tetragonal POBr [P4/nmm] / rev-vdW-DF2 / hole conductivity effective mass (directional harmonic mean) 0.541 m_0